Simulation summary

V$_{\mathrm{Sn}}^{×}$ in rock-salt tin arsenide (supercell of 32 atoms) was studied in DFT (r2SCAN), where its mean outward shift of the defect site's first shell of neighbours equals 0.081 Å and its largest shift of a host atom equals 0.081 Å.

V$_{\mathrm{Sn}}^{×}$ in PbRb$_{4}$SnZn$_{2}$ (space group No. 38) (supercell of 32 atoms) was studied in DFT (r2SCAN), where its mean outward shift of the defect site's first shell of neighbours equals -0.210 Å and its largest shift of a host atom equals 0.458 Å.

V$_{\mathrm{S}}^{×}$ (site 3 of 5) in S$_{5}$Sn$_{4}$Te$_{3}$ (space group No. 156) (supercell of 36 atoms) was studied in r²SCAN+D3(BJ), where its mean outward shift of the defect site's first shell of neighbours equals 0.188 Å and its largest shift of a host atom equals 0.197 Å.

Within DFT (r2SCAN), a neutral Ti vacancy in TiNiSi4 (space group C2/m) (36-atom cell) is found to have a mean outward shift of the defect site's first shell of neighbours of -0.055 Å and a largest shift of a host atom of 0.096 Å.

Within DFT (r2SCAN), V$_{\mathrm{P}}^{×}$ (site 3 of 4) in NbP$_{4}$Ta$_{3}$ (space group No. 25) (supercell of 32 atoms) is found to have a mean outward shift of the defect site's first shell of neighbours of 0.010 Å and a largest shift of a host atom of 0.061 Å.

Within DFT (r2SCAN), Vac$_{\mathrm{Pt}}^{×}$ (site 2 of 5) in Au$_{3}$Pt$_{12}$V (space group No. 123) (supercell of 32 atoms) is found to have a mean outward shift of the defect site's first shell of neighbours of -0.026 Å and a largest shift of a host atom of 0.040 Å.

A neutral O vacancy in RaAs2O6 (space group P-31m) (27-atom cell) was studied in hybrid DFT (HSE06), where its mean outward shift of the defect site's first shell of neighbours equals -0.040 Å and its largest shift of a host atom equals 0.247 Å.

V$_{\mathrm{In}}^{×}$ (site 1 of 2) in Ag$_{15}$BiIn$_{4}$ (space group No. 123) (supercell of 40 atoms) was studied in DFT (r2SCAN), where its mean outward shift of the defect site's first shell of neighbours equals -0.054 Å and its largest shift of a host atom equals 0.163 Å.

V$_{\mathrm{Cu}}^{×}$ (next to 8 Pd) in Cu$_{5}$GePd$_{6}$ (space group No. 71) (supercell of 24 atoms) was studied in DFT (r2SCAN), where its mean outward shift of the defect site's first shell of neighbours equals -0.052 Å and its largest shift of a host atom equals 0.075 Å.

Within DFT (r2SCAN), Ti$_{\mathrm{Nb}}^{×}$ in CNbSnTi (space group No. 164) (supercell of 32 atoms) is found to have a mean outward shift of the defect site's first shell of neighbours of -0.042 Å and a largest shift of a host atom of 0.042 Å.

Within DFT (r2SCAN), V$_{\mathrm{Pd}}^{×}$ (14-fold site) in Pd$_{3}$Sc$_{2}$Sn$_{2}$ (space group No. 160) (supercell of 28 atoms) is found to have a mean outward shift of the defect site's first shell of neighbours of -0.033 Å and a largest shift of a host atom of 0.070 Å.

Within DFT (r2SCAN), Ta$_{\mathrm{W}}^{×}$ (site 2 of 2) in N$_{6}$TaTi$_{2}$W$_{3}$ (space group No. 25) (supercell of 24 atoms) is found to have a mean outward shift of the defect site's first shell of neighbours of 0.018 Å and a largest shift of a host atom of 0.027 Å.

Ge$_{\mathrm{Rh}}^{×}$ (5-fold site) in Ge$_{7}$Rh$_{5}$ (space group No. 107) (supercell of 36 atoms) was studied in DFT (r2SCAN), where its mean outward shift of the defect site's first shell of neighbours equals 0.202 Å and its largest shift of a host atom equals 0.274 Å.

Within DFT (r2SCAN), Ti$_{\mathrm{Al}}^{×}$ in AlTi$_{2}$Zn (space group No. 123) (supercell of 32 atoms) is found to have a mean outward shift of the defect site's first shell of neighbours of -0.004 Å and a largest shift of a host atom of 0.034 Å.

Within DFT (r2SCAN), V$_{\mathrm{Y}}^{×}$ (site 1 of 3) in Sb$_{6}$Y$_{5}$Zr (space group No. 12) (supercell of 36 atoms) is found to have a mean outward shift of the defect site's first shell of neighbours of -0.029 Å and a largest shift of a host atom of 0.072 Å.

A neutral Mg vacancy (14-fold site) in Mg4PdAg2Sn (space group R-3m) (32-atom cell) was studied in DFT (r2SCAN), where its mean outward shift of the defect site's first shell of neighbours equals -0.201 Å and its largest shift of a host atom equals 2.531 Å.